{"formula": "AlClI* on Al/Rh-terminated RhAl(110)", "xc": "rev-vdW-DF2", "remark": "this method missed its lab check; a pose with a barely broken bond is lower; some starts fell apart, so it may be short-lived", "formation energy (against Al(s), HCl(g), HI(g) and H2(g)) [eV]": -4.00}
{"formula": "fluorinated wurtzite ZnO(10-10), with 11.9 F per nm²", "case": "ligand transfer F* + Zn(C2H5)2 → C2H5* + ZnF(C2H5), which hands C2H5 to a top Zn atom (originally bonded to 4 F and 1 O), 1.34 nm² cell", "xc": "r²SCAN+rVV10", "remark": "other bonds change too; the surface is metastable, as it has a lower form", "length of the new C-Zn bond in the product [Å]": 2.16}
{"formula": "Al3Nb", "sg": "I4/mmm", "case": "jump of one host Al atom into a neighboring Al vacancy, 2.71 Å jump with fractional vector -0.5, 0.5, 0, from the 4d Al site to an equivalent one, D022 structure", "xc": "RPBE", "remark": "not checked against measurements", "energy barrier [eV]": 0.48}
{"formula": "gaseous BiF4", "case": "name: bismuth tetrafluoride", "xc": "ωB97M-V//ωB97X-D3(BJ)", "change in the cation's energy on relaxing from the neutral's geometry [eV]": -0.49, "change in the anion's energy on relaxing from the neutral's geometry [eV]": -0.78}